First-principles data

PBE predicts that VNiAu (Imm2) has a total DOS at the Fermi energy of 0.788 states/eV per atom and an average Fermi velocity of 3.033 10⁵ m/s.
PBE gives AlGa2ScO6 (Cm, monoclinic) ((100)-plane biaxial strain: +1.5%) an a of 11.31 Å, a length of lattice vector b of 3.107 Å, a c of 6.550 Å, a crystallographic density D_x of 4.641 g/cm3, a mean nearest-neighbour (NN) spacing of 1.893 Å and a shortest Ga–neighbor distance in the first coordination shell of 1.826 Å.
r2SCAN+D3(BJ)-ATM predicts that Ti2ZrBa3O9 (Amm2, orthorhombic) ((001)-plane biaxial strain: -1%) has a volume of 13.2 A^3/atom.
PBEsol predicts that ordered Sc0.5In0.5N (P4/mmm, tetragonal) (uniaxial strain ε = +3% along [001]) has a volume of 12.1 A^3/atom.
LDA gives Pb2Cs2Cl3Br3 (Cm, monoclinic) ((100)-plane biaxial strain: -1.6%) a volume of 35.9 A^3/atom.
r2SCAN gives Sn2BiTaO6 (Amm2) a volume of 16.4 A^3/atom.
SevenNet-0 (machine-learned potential) gives GeHf5N8 (Pm, monoclinic) (remark: without LO-TO splitting) a top zone-centre optical mode of 769 cm⁻¹.
PBEsol predicts that SiSe2 (P3121, trigonal) (biaxially strained by +1% in the (0001) plane, cell otherwise fixed) has a mean nearest-neighbour (NN) spacing of 2.306 Å, a shortest Se–neighbor distance in the first coordination shell of 2.306 Å and a first-shell Se bond distance (max.) of 2.312 Å.
PBE gives Na3VO4 (I-42m) a minimum optical phonon frequency ω_min at the Γ point (imaginary modes negative) of 136.2 cm⁻¹, a ⟨ε_∞⟩ of 2.644, an isotropically averaged refractive index n(λ → ∞) of 1.626 and a linear birefringence (e-ray index minus o-ray index) of -0.003.
RPBE predicts that Zr2NCl (P-6m2, hexagonal) (biaxially strained by +2.4% in the (0001) plane, cell otherwise fixed) has a near-Fermi-level density of states (DOS, window half-width ≈ 0.2 eV) of 0.440 states/eV per atom and an average Fermi velocity of 3.548 10⁵ m/s.
PET-OMat-S (machine-learned potential) gives RhRu2Ni (P3m1) a Hill shear modulus of 117.5 GPa, a Young's modulus (Voigt–Reuss–Hill average) of 304.9 GPa, an elastic constant C11 of 431.1 GPa, an elastic constant C12 of 154.2 GPa, an elastic constant C13 of 160.1 GPa and an elastic constant C33 of 444.0 GPa.
MACE-MPA-0+D3(BJ) (machine-learned potential) gives 1T-SnSe2 (P-3m1) (+1.5% uniaxial strain along [1-100]) a strain energy of 1.380 meV/atom and a uniaxial stress (tension positive) of 1.144 GPa.